Computed values

| Formula | Space group | Case | Functional | Calculated minimum direct energy gap [eV] | lab value |
|---|---|---|---|---|---|
| orthorhombic barium metatitanate | - | ε_biax = -2.4% in the (001) plane, all other strains zero | GW (G0W0@PBE) | 3.550 | unstrained BaTiO3 (tetragonal, P4mm): smallest direct gap = 3.13 eV (single crystal, 298 K, from k^2 extrapolation, optical absorption edge) |
| Ta3LaO9 | C2/m, #12 | under uniaxial strain of +1.6% in the [001] direction, other dimensions fixed | GGA-PBE | 2.460 | - |